Hf<sub>0.5</sub>Zr<sub>0.5</sub>O<sub>2</sub> with the monoclinic P21/c structure, Lu acceptors on 18.8% of the cation sublattice, O-site vacancies (4.69%) providing charge compensation, fully relaxed, single Hf<sub>13</sub>Zr<sub>13</sub>Lu<sub>6</sub>O<sub>61</sub> SQS / r2SCAN+rVV10 (remark: the monoclinic phase is strongly distorted) / average Born effective charge of Lu 3.84 e / average Born effective charge of Hf 5.07 e / average Born effective charge of Zr 5.13 e / average Born effective charge of O -2.55 e
Hf<sub>0.5</sub>Zr<sub>0.5</sub>O<sub>2</sub> with the monoclinic P21/c structure, Lu acceptors on 6.25% of the cation sublattice, O-site vacancies (1.56%) providing charge compensation, fully relaxed, single Hf<sub>15</sub>Zr<sub>15</sub>Lu<sub>2</sub>O<sub>63</sub> SQS / r2SCAN+rVV10 / average Born effective charge of Lu 3.78 e / average Born effective charge of Hf 5.14 e / average Born effective charge of Zr 5.23 e / average Born effective charge of O -2.59 e
tetragonal P42/nmc ZrO<sub>2</sub> with Lu and Ta substituting 3.12% and 3.12% of the cations, respectively, fully relaxed, single Zr<sub>30</sub>LuTaO<sub>64</sub> SQS / r2SCAN+rVV10 / average Born effective charge of Lu 3.97 e / average Born effective charge of Zr 5.45 e / average Born effective charge of Ta 6.16 e / average Born effective charge of O -2.71 e
ZrO<sub>2</sub> with the monoclinic P21/c structure, Lu acceptors on 6.25% of the cation sublattice, O-site vacancies (1.56%) providing charge compensation, epitaxial constraint: polar phase (111), biaxial strain +2%, orientation of lowest energy for this phase, 1 SQS, Zr<sub>30</sub>Lu<sub>2</sub>O<sub>63</sub> / r2SCAN+rVV10 / average Born effective charge of Lu 3.87 e / average Born effective charge of Zr 5.29 e / average Born effective charge of O -2.64 e